Calculated properties

compound  system  theory  remark  spacing between the facing atomic planes of layers 1 and 2 (from the bottom) [Å]  spacing between the facing atomic planes of layers 2 and 3 (from the bottom) [Å]  spacing between the facing atomic planes of layers 3 and 4 (from the bottom) [Å]  spacing between the facing atomic planes of layers 4 and 5 (from the bottom) [Å]
a 5-layer stack of MoS2 in AbA BaB AbA BaB AbA stacking  sites lettered from the bottom, anions in capitals  LDA  not checked against measurements  2.924  2.931  2.931  2.924
5-layer stack of WS2 in AbA CaC BcB CbC BcB stacking  site order: bottom to top, uppercase = anion  optB86b-vdW  not checked against measurements  3.067  3.066  3.075  3.075